Computed values

| compound | symmetry | theory | result |
|---|---|---|---|
| Al4Ge3O12 | C2/c | HSE06 | minimum vertical separation between the two lowest conduction bands near the CBM (HSE06, up to 5 eV) 1.44 eV |
| ZnSnF6 | R-3 | r2SCAN+rVV10 | shear modulus μ 30 GPa; Young's modulus E 71 GPa |